DFT results

| formula | space group | case | method | remark | result |
|---|---|---|---|---|---|
| Sr2Bi2O7 | Imma | - | DFT (r2SCAN) | - | calculated smallest direct band-gap energy Eg,dir 1.04 eV; calculated SOC-corrected band gap 0.83 eV |
| BiMnS2Cl (001) surface | Pnma, #62 | Mn-terminated, with S beneath | DFT (r2SCAN) | - | position of filled surface states above the valence band edge 0.17 eV; direction-averaged surface stress (tensile positive) -1.7 N/m |
| ErIrGa (001) surface | Pnma, #62 | Er-terminated, with Ir beneath | DFT (r2SCAN) | - | workfunction 3.09 eV |
| perovskite copper selenite | - | - | DFT (r2SCAN) | - | shortest Se–O distance 1.71 angstrom; shortest Cu–O distance 1.91 angstrom |
| NH4ScAs2O7 | P2_1/c, #14 | Sc(As), Wyckoff 4e, x = 0.44, y = 0.63, z = 0.69 | r2SCAN with HSE06 band edges | further charges may be stable; The perfect crystal gains by a distortion that a defect or a carrier set off in another calculation, so it is probably unstable at 0 K, and these numbers are for the undistorted form; From another starting structure this defect rearranged the whole cell, so a lower form exists, its energies are upper limits, and its levels may be wrong | zero-phonon energy for electron capture at a centre of charge -1 3.36 eV; reorganization energy for electron capture by the q = -1 defect 1.48 eV; average phonon energy for electron capture in charge state -1 79 meV; classical barrier for nonradiative electron capture in the -1 charge state 0.60 eV; peak emission energy Eem for electron capture at charge -1 (if radiative) 1.89 eV; luminescence band width at 300 K for capture of an electron by the defect with charge -1 0.84 eV |
| InAl2As3 | Cc, #9 | As(In) | r2SCAN+rVV10 with HSE06 band edges | - | (-/2-) double acceptor level above the valence band 2.04 eV; (-/2-) double acceptor level below the conduction band 0.00 eV |
| L21 Ni2HfAl (111) surface | - | terminated by a half layer of Al, with Ni beneath | DFT (r2SCAN) | - | direction-averaged surface stress (tensile positive) 1.7 N/m |
| P4ON6 | Pnnm, #58 | N(i), at the chemical potentials of the host's decomposition phases | r2SCAN with HSE06 band edges | - | formation energy for EF in the middle of the band gap 4.17 eV |
| CaAl2Te4 | P4/nbm | Al on Ca's site | r2SCAN+rVV10 with HSE06 band edges | - | luminescence band width at 300 K for capture of a hole by the defect with charge -1 0.36 eV |
| monoclinic ZrO2 | P21/c | interstitial Zn | r2SCAN with HSE06 band edges | further charges may be stable | E_ZPL (hole capture, initial charge 0) 3.79 eV; Franck–Condon relaxation energy on hole trapping by the 0 charge state 1.02 eV; avg. phonon energy (h⁺ capture at q = 0) 63 meV; S (Huang–Rhys, lower bound) for h⁺ capture at q = 0 16.2; classical hole capture barrier (q = 0) 1.88 eV; PL peak position for radiative hole capture by the 0 charge state 2.77 eV |
| HfSiO4 | I41/amd | P on Si's site next to P on Si's site | hybrid DFT (HSE06) | some electrons of P_Si–P_Si(-6) may be the host's own; P_Si–P_Si(-6) may not be converged; the host may rearrange around P_Si–P_Si(-6) | metastable (5-/6-) transition level above the valence band 6.19 eV; metastable (5-/6-) transition level below the conduction band 1.05 eV |
| Zr3O (0001) surface | P6_322, #182 | O-terminated, with 3 Zr beneath | DFT (r2SCAN) | - | workfunction 3.92 eV |